orthorhombic Cd$_3$S$_5$SeZn$_3$ [Pmm2], at 12 GPa by PBEsol (remark: doubtful) => density of states N(E) averaged over approximately E$_F$ ± 0.4 eV 0.112 states/eV per atom
monoclinic GeMoSi$_3$W [Pm], -2% biaxial strain in the (001) plane by PBEsol => density of states N(E) averaged over approximately E$_F$ ± 0.4 eV 0.166 states/eV per atom, total energy per atom referenced to zero strain 17.32 meV per atom, average in-plane stress (tensile positive) -10.39 GPa
tetragonal Fe$_7$Pd$_6$Pt [P4/mmm] by PW91 => density of states N(E) averaged over approximately E$_F$ ± 0.4 eV 0.707 states/eV per atom, spin polarisation in the vicinity of the Fermi level -61.85 %, maximum site-projected spin moment 3.018 Bohr magnetons
rhombohedral Cr$_3$NSn [R$\bar{3}$m] by LDA => density of states N(E) averaged over approximately E$_F$ ± 0.4 eV 1.113 states/eV per atom, maximum site-projected spin moment 0.904 Bohr magnetons
monoclinic GeSn [Pm], +3.38% shear strain between [010] and [001] by rSCAN => density of states N(E) averaged over approximately E$_F$ ± 0.4 eV 0.060 states/eV per atom
NbW2MoS8 [Pmm2], +2% biaxial strain in the (010) plane by LDA => density of states N(E) averaged over approximately E$_F$ ± 0.4 eV 0.224 states/eV per atom
trigonal S$_2$Se$_5$TeTi$_3$W [P3m1], +1.5% shear strain between [1-100] and [0001] by vdW-DF => density of states N(E) averaged over approximately E$_F$ ± 0.4 eV 0.366 states/eV per atom
hexagonal HfPt$_6$Si$_6$ [P6/mmm], at 10 GPa by PBE (remark: doubtful) => density of states N(E) averaged over approximately E$_F$ ± 0.4 eV 0.431 states/eV per atom
orthorhombic HfMoO$_8$TiW [Pmmm] by LAK (remark: doubtful: the average over energy may be far from the value at the Fermi level itself, and can even change the other way) => density of states N(E) averaged over approximately E$_F$ ± 0.4 eV 0.284 states/eV per atom
trigonal Al$_{10}$TaW [P312], +2.4% uniaxial strain along [11-20], other dimensions held by r2SCAN (remark: doubtful) => density of states N(E) averaged over approximately E$_F$ ± 0.4 eV 0.273 states/eV per atom
tetragonal Nb$_2$Se$_6$Zn [P4$_2$/mnm] by PBEsol => density of states N(E) averaged over approximately E$_F$ ± 0.4 eV 0.492 states/eV per atom
RuCuAl4 [P21/m] by PBE => density of states N(E) averaged over approximately E$_F$ ± 0.4 eV 0.407 states/eV per atom
cubic Ca$_3$Cd$_8$ [Im$\bar{3}$m], on the lattice of Ca3Au8 by PBEsol (remark: doubtful) => density of states N(E) averaged over approximately E$_F$ ± 0.4 eV 0.447 states/eV per atom
hexagonal N$_6$Ta$_5$V [P$\bar{6}$], +1% uniaxial strain along [1-100], other dimensions held by r2SCAN => density of states N(E) averaged over approximately E$_F$ ± 0.4 eV 0.156 states/eV per atom, total energy per atom referenced to zero strain 1.695 meV per atom, longitudinal stress in uniaxial tension (+) or compression (−) 5.315 GPa
tetragonal Ga$_5$In$_5$La$_2$Ni [I$\bar{4}$m2] by AM05 => density of states N(E) averaged over approximately E$_F$ ± 0.4 eV 0.384 states/eV per atom
monoclinic C$_8$NbTa$_5$V$_2$ [P2/m] by SCAN => density of states N(E) averaged over approximately E$_F$ ± 0.4 eV 0.372 states/eV per atom
orthorhombic MoSi$_8$W$_3$ [Cmmm], +0.5% biaxial strain in the (100) plane by PBE (remark: doubtful: the average over energy may be far from the value at the Fermi level itself, and can even change the other way) => density of states N(E) averaged over approximately E$_F$ ± 0.4 eV 0.136 states/eV per atom
IrRu [P4/mmm], on the lattice of IrMn by PBE => density of states N(E) averaged over approximately E$_F$ ± 0.4 eV 0.917 states/eV per atom
Zr5TiN6 [Pmmm], -1% biaxial strain in the (001) plane by r2SCAN => density of states N(E) averaged over approximately E$_F$ ± 0.4 eV 0.341 states/eV per atom, total energy per atom referenced to zero strain 3.997 meV per atom, average in-plane stress (tensile positive) -5.470 GPa
Ni6MoSi6 [P6/mmm], +2.4% biaxial strain in the (0001) plane by optB86b-vdW (remark: doubtful) => density of states N(E) averaged over approximately E$_F$ ± 0.4 eV 0.424 states/eV per atom
orthorhombic Al$_6$Cu$_3$IrRu$_4$ [Amm2], +1% biaxial strain in the (001) plane by vdW-DF => density of states N(E) averaged over approximately E$_F$ ± 0.4 eV 0.495 states/eV per atom
monoclinic S$_4$Se$_4$Sn$_2$WZr [C2/m], +1.5% biaxial strain in the (100) plane by revPBE (remark: doubtful: the average over energy may be far from the value at the Fermi level itself, and can even change the other way) => density of states N(E) averaged over approximately E$_F$ ± 0.4 eV 0.466 states/eV per atom
cubic manganese disulfide [Pa$\bar{3}$] by PBEsol => density of states N(E) averaged over approximately E$_F$ ± 0.4 eV 0.657 states/eV per atom, spin polarisation in the vicinity of the Fermi level -95.02 %, maximum site-projected spin moment 1.032 Bohr magnetons; vs expt.: MnS2 (pyrite, Pa-3): ordered moment = 5 μB (for Mn)
trigonal N$_3$TiVZr [P$\bar{3}$m1], P-3m1 order with 33% unlike pairs by rSCAN => density of states N(E) averaged over approximately E$_F$ ± 0.4 eV 0.544 states/eV per atom